{"compound": "SOF2", "space_group": "P21", "system": "scheme: MBD, parts: molecules", "method": "HSE06 without dispersion (on r2SCAN+D3's structures)", "E_latt (HSE06, no vdW correction) [kJ/mol]": 4.0}